Simulation summary

polar Pca2₁ ZrO2 containing Gd on 6.25% of cation sites together with compensating O-site vacancies on 1.56% of O sites (Zr30Gd2O63 SQS (one configuration), (001) film strained biaxially by +2%, collective polarization reversal, anions crossing the cation planes, Pbcm-mediated) was studied in r2SCAN+rVV10 (remark: 4f levels left out), where its volume per cation site (at the transition state) equals 34.16 Å³ and its calculated band gap (at the transition state) equals 3.24 eV.
wurtzite-type AlN with magnesium substituted on 25% and zirconium on 25% of the cation sites (0 GPa, Al24Mg12Zr12N48 quasirandom supercell, single configuration) was studied in r2SCAN+rVV10, where its volume per cation site equals 24.03 Å³, its c/a ratio equals 1.503 and its mean internal parameter u equals 0.4010.
wurtzite GaN in which Zn replaces 18.8% of the cations and 6.25% of the N sites are left vacant for charge compensation (0 GPa, Ga39Zn9N45 quasirandom supercell, single configuration) was studied in r2SCAN+rVV10, where its volume per cation site equals 23.26 Å³, its c/a ratio equals 1.625 and its mean internal parameter u equals 0.3788.
Within r2SCAN+rVV10, t-phase HfO2 (space group P42/nmc) with 6.25 cation% Sn (epitaxially strained to the (111) plane of the polar phase at 0% biaxial strain, in its own lowest-energy orientation, single Hf30Sn2O64 SQS) (remark: the tetragonal cell is distorted, and is tetragonal only on average) is found to have a volume per cation site of 33.37 Å³ and a mean in-plane stress (positive if tensile) of 0.7 GPa.
Within r2SCAN+rVV10, tetragonal (P42/nmc) ZrO2 with Se on 6.25% of the anion sites (stress-free, Zr32O60Se4 cell) (remark: the tetragonal cell is distorted, and is tetragonal only on average) is found to have a volume per cation site of 36.13 Å³.
La-doped layered hexagonal GaN (8.33% of cation sites, layers held flat) (in-plane cell vectors of the wurtzite phase's (0001) plane scaled by -3% biaxial strain, one special quasi-random Ga44La4N48 cell) was studied in r2SCAN+rVV10, where its volume per cation site equals 25.90 Å³, its c/a ratio equals 1.912 and its mean in-plane stress (positive if tensile) equals -11.4 GPa.
Within r2SCAN+rVV10, polar Pca2₁ ZrO2 containing Ba on 3.12% of cation sites together with compensating O-site vacancies on 1.56% of O sites ((001) epitaxial film, +3% biaxial strain, alloy modeled by one Zr31BaO63 SQS) is found to have a volume per cation site of 35.73 Å³, a mean polar displacement of the anions from their fluorite sites of 0.237 Å and a mean in-plane stress (positive if tensile) of 9.9 GPa.
Within r2SCAN+rVV10, B-doped layered hexagonal AlN (8.33% of cation sites, layers held flat) (in-plane cell vectors of the wurtzite phase's (0001) plane scaled by 0% biaxial strain, one special quasi-random Al44B4N48 cell) is found to have a volume per cation site of 18.54 Å³, a c/a ratio of 1.492 and a mean in-plane stress (positive if tensile) of -26.2 GPa.
Within r2SCAN+rVV10, polar Pca2₁ Hf0.5Zr0.5O2 containing Sc on 6.25% of cation sites together with compensating O-site vacancies on 1.56% of O sites ((001) epitaxial film, -3% biaxial strain, alloy modeled by one Hf15Zr15Sc2O63 SQS) is found to have a volume per cation site of 32.18 Å³, a mean polar displacement of the anions from their fluorite sites of 0.291 Å and a mean in-plane stress (positive if tensile) of -15.3 GPa.
Hf0.5Zr0.5O2 (polar orthorhombic, Pca2_1) co-doped with Ga on 3.12% and Sc on 3.12% of cation sites, with charge-compensating vacancies on 1.56% of the O sublattice (0 GPa, Hf15Zr15GaScO63 quasirandom supercell, single configuration) was studied in r2SCAN+rVV10, where its volume per cation site equals 33.39 Å³ and its mean polar displacement of the anions from their fluorite sites equals 0.264 Å.
Within r2SCAN+rVV10, Zr-doped tetragonal HfO2 (P42/nmc, 25% cation substitution) with dopants sequentially filling adjacent cation planes perpendicular to the a axis of the polar phase (Hf24Zr8O64 supercell, zero stress) is found to have a volume per cation site of 33.11 Å³.
Within r2SCAN+rVV10, antipolar orthorhombic (Pbca) ZrO2 with Pb on 6.25% of the cation sites and compensating vacancies on 3.12% of the O sites (stress-free, one quasi-random Zr30Pb2O62 cell) is found to have a volume per cation site of 33.98 Å³.
Within r2SCAN+rVV10, wurtzite AlN with 8.33% Sc on the cation sublattice ((0001) epitaxial film, +2% biaxial strain, alloy modeled by one Al44Sc4N48 SQS) is found to have a volume per cation site of 21.84 Å³, a c/a ratio of 1.533, a mean internal parameter u of 0.3911 and a mean in-plane stress (positive if tensile) of 8.1 GPa.
tetragonal (P42/nmc) HfO2 with Ca on 6.25% of the cation sites and compensating vacancies on 3.12% of the O sites (clamped to the polar phase's (111) plane at +2% biaxial strain, in its own lowest orientation, one quasi-random Hf30Ca2O62 cell) was studied in r2SCAN+rVV10 (remark: the tetragonal cell is distorted, and is tetragonal only on average), where its volume per cation site equals 33.66 Å³ and its mean in-plane stress (positive if tensile) equals 3.9 GPa.
polar o-Hf0.5Zr0.5O2 co-doped on the cation sublattice with Ga (3.12%) and Ta (3.12%) (0 GPa, one Hf15Zr15GaTaO64 quasirandom supercell, spatially uniform +P to −P switching, tetragonal pathway) was studied in r2SCAN+rVV10, where its volume per cation site (at the transition state) equals 33.50 Å³ and its calculated band gap (at the transition state) equals 4.43 eV.
Within r2SCAN+rVV10, 12.5 cat.% Y + 6.25 cat.% Si co-doped tetragonal HfO2 (P42/nmc) with compensating O vacancies on 3.12% of O sites (0 GPa, Hf26Y4Si2O62 quasirandom supercell, single configuration) is found to have a volume per cation site of 33.30 Å³.
Within r2SCAN+rVV10, NaCl-type GaN with Sc substituting 20.8% of the cations (0 GPa, Ga38Sc10N48 quasirandom supercell, single configuration) is found to have a volume per cation site of 19.55 Å³.
Within r2SCAN+rVV10, rock salt AlN with Mg on 16.7% of the cation sites and Zr on 16.7% of the cation sites (stress-free, one quasi-random Al32Mg8Zr8N48 cell) is found to have a volume per cation site of 18.63 Å³.
wurtzite-type AlN with zinc substituted on 8.33% and silicon on 8.33% of the cation sites ((0001) film with εxx = εyy = -2% in the film plane, one Al40Zn4Si4N48 SQS supercell, all dipoles reversed together via the layered hexagonal structure) was studied in r2SCAN+rVV10, where its volume per cation site (at the transition state) equals 18.56 Å³, its c/a ratio (at the transition state) equals 1.528 and its calculated band gap (at the transition state) equals 3.76 eV.
Within r2SCAN+rVV10, polar orthorhombic (Pca21) Hf0.5Zr0.5O2 with Ta on 6.25% of the cation sites and N on 3.12% of the anion sites (stress-free, one SQS (Hf15Zr15Ta2O62N2), homogeneous switching, polar layers become spacers and spacers become polar) (remark: another path to the same state is lower) is found to have a volume per cation site (at the transition state) of 35.56 Å³ and a calculated band gap (at the transition state) of 4.17 eV.
P42/nmc Hf0.5Zr0.5O2 containing 1.56% uncompensated V_O per O site (epitaxially strained to the (001) plane of the polar phase at -2% biaxial strain, in its own lowest-energy orientation, single Hf16Zr16O63 SQS) was studied in r2SCAN+rVV10, where its volume per cation site equals 33.04 Å³ and its mean in-plane stress (positive if tensile) equals -2.4 GPa.
wurtzite Al0.83Sc0.17N with 12.5% Y on the cation sublattice (0 GPa, Al34Sc8Y6N48 quasirandom supercell, single configuration) was studied in r2SCAN+rVV10, where its volume per cation site equals 23.49 Å³, its c/a ratio equals 1.539 and its mean internal parameter u equals 0.3936.
wurtzite GaN with 8.33% Y on the cation sublattice ((0001)-oriented film at -3% biaxial strain, single Ga44Y4N48 special quasirandom structure, lowest unconstrained polarization-switching path found for 48 formula units) was studied in r2SCAN+rVV10, where its volume per cation site (at the transition state) equals 23.19 Å³, its c/a ratio (at the transition state) equals 1.739 and its calculated band gap (at the transition state) equals 2.37 eV.
Within r2SCAN+rVV10, aluminum-doped tetragonal Hf0.5Zr0.5O2 (space group P42/nmc) with Al on 6.25% of its cation sites and compensating vacancies on 1.56% of its O sites (epitaxially strained to the (001) plane of the polar phase at 0% biaxial strain, in its own lowest-energy orientation, single Hf15Zr15Al2O63 SQS) (remark: the tetragonal cell is distorted, and is tetragonal only on average) is found to have a volume per cation site of 33.26 Å³ and a mean in-plane stress (positive if tensile) of -0.2 GPa.